Calculated properties

ZrCo6Si2Ge4 (space group P-6m2) was studied in LDA, where its ΔH_mix relative to ZrCo6Ge6 (P6/mmm) and ZrCo6Si6 (P6/mmm) equals -1.741 meV/atom.